DFT results

[r2SCAN] orthorhombic ordered W0.5Mo0.5 (No. 35): a-axis lattice constant = 3.162 Å, unit cell dimension b = 4.480 Å, c lattice constant = 17.89 Å, D_calc = 14.66 g/cm3, average nearest-neighbor distance = 2.737 Å